Calculated properties

We ran DFT (r2SCAN) on Bi(W) in WC (No. 187) (remark: not checked against measurements) and found that its heat of solution of bismuth (references: bulk Bi and bulk W) is 8.47 eV.

When an extra nickel atom in amorphous hydrogenated silicon carbide (a-SiC:H) with H content of 42% (q = -1, EF = Eg/2 above the VBM, average of the lowest-energy sites of all cells) is calculated with PBEsol on r2SCAN geometries (remark: not checked against measurements; the glass is a bond-switching model), the E_sol (ref. bulk Ni) is 1.44 eV and the solution energy relative to a free Ni atom is -4.02 eV.

When Ge(N) in HfN (No. 225) (Δμi ≤ 0 and vacancy E_f ≥ 0 as the only bounds on the rich limits, no limits from other compounds) is calculated with DFT (r2SCAN) (remark: not checked against measurements), the dissolution energy of Ge from bulk Ge (Hf-rich) is 3.01 eV and the dissolution energy of Ge from bulk Ge (N-rich) is 3.90 eV.

When Bi(Ta) in Ta4N5 (No. 87) (Δμi ≤ 0 and vacancy E_f ≥ 0 as the only bounds on the rich limits, no limits from other compounds) is calculated with optB86b-vdW on r2SCAN geometries (remark: not checked against measurements), the dissolution energy of Bi from bulk Bi (Ta-rich) is 7.62 eV and the dissolution energy of Bi from bulk Bi (N-rich) is 5.06 eV.

We ran optB86b-vdW on r2SCAN geometries on La on Ti's site in TiB2 (P6/mmm) (rich limits set by the pure elements or spontaneous vacancies, ignoring other compounds) (remark: not checked against measurements; may not be converged with the cell's size) and found that its dissolution energy of La from bulk La (Ti-rich) is 7.11 eV and its dissolution energy of La from bulk La (B-rich) is 3.82 eV.

When Sn(Al) in IrAl (No. 221) is calculated with DFT (r2SCAN) (remark: not checked against measurements; the ideal crystal is unstable in this method), the heat of solution of tin (references: bulk Sn and bulk Al) is 3.38 eV.

We ran optB86b-vdW on r2SCAN geometries on Ge(V) in V2N (No. 162) (remark: not checked against measurements) and found that its heat of solution of germanium (references: bulk Ge and bulk V) is 3.42 eV.

When Nb(Ni) in NiSi (No. 62) is calculated with RPBE on r2SCAN geometries (remark: not checked against measurements), the heat of solution of niobium (references: bulk Nb and bulk Ni) is 1.65 eV.